Simulation summary

- diamond cubic Si (space group Fd3̄m), point defect Reᵢ, -1 charge state, spin-1, nearly tetrahedral (T_d): r²SCAN on HSE06 geometries (remark: sensitive to the k-mesh) total net spin on rhenium atoms 0.50 electrons, total net spin on silicon atoms 1.50 electrons